Simulation summary

a-InGaZnO4 (cooling rate 3 K/ps), Ga atom (neighbours O at 1.82, 1.86, 1.87 and 1.90 Å; nearest metal Zn at 2.98 Å; 4.54 Å from the defect) at an O vacancy (charge +1; the missing O was bonded to 1 Ga and 2 Zn; nearest metals Ga at 1.8 Å, Zn at 2.1 Å, Zn at 2.1 Å, Zn at 3.2 Å and Zn at 3.5 Å); HSE06 on r2SCAN geometries (remark: a learned potential made the glass; this form is never the stable one in HSE06); spin-up minus spin-down s-electron count in the atomic PAW sphere: 0.004 electrons; p component of the local spin magnetization in the PAW sphere: 0.003 electrons; d component of the site-projected spin magnetisation (PAW sphere): 0.001 electrons
amorphous In-Zn oxide (In:Zn = 1:5), Zn atom (neighbours O at 1.86, 1.91, 1.98 and 2.09 Å; H at 1.81 Å; nearest metal In at 2.90 Å; 1.81 Å from the defect) at interstitial H (charge 0; as H on metal; nearest metals Zn at 1.8 Å, In at 2.0 Å, Zn at 2.8 Å, Zn at 2.9 Å and Zn at 3.0 Å); LAK on r2SCAN geometries (remark: a learned potential made the glass; the structure isn't a minimum in HSE06; this form is never the stable one in HSE06); spin-up minus spin-down s-electron count in the atomic PAW sphere: -0.012 electrons; p component of the local spin magnetization in the PAW sphere: -0.009 electrons; d component of the site-projected spin magnetisation (PAW sphere): 0.079 electrons
amorphous oxide with a metal composition of In:Ga:Zn = 5:1:6, In atom (neighbours O at 2.05, 2.11, 2.13 and 2.19 Å; nearest metal Zn at 2.73 Å; 2.05 Å from the defect) at an O vacancy (charge +1; the missing O was bonded to 2 In and 2 Zn; nearest metals Zn at 2.0 Å, In at 2.0 Å, In at 2.1 Å, Zn at 2.2 Å and Zn at 3.1 Å); HSE06 on r2SCAN geometries (remark: a learned potential made the glass; it may ionize in a larger cell; this form is never the stable one in HSE06); spin-up minus spin-down s-electron count in the atomic PAW sphere: 0.054 electrons; p component of the local spin magnetization in the PAW sphere: 0.040 electrons; d component of the site-projected spin magnetisation (PAW sphere): 0.013 electrons